## amorphous InGaZnO4 of low density (4.75 g/cm³), O atom (bonded to 1 In, 1 Ga and 1 Zn; 3.89 Å from the defect) at interstitial H (charge +1; as a hydroxyl; nearest metals Zn at 2.3 Å, Zn at 2.4 Å, In at 2.6 Å, Zn at 2.7 Å and Ga at 2.9 Å)
r²SCAN results
remark: not checked against measurements; a learned potential made the glass; without the cell's charged background, about 0.2 eV higher per unit of positive charge; with the core hole its sign may differ
initial-state contribution to the O 1s binding energy shift from the average over O atoms in the defect-free film: -0.37 eV
initial-state ΔBE(O 1s) vs. the same atom without the defect: 0.18 eV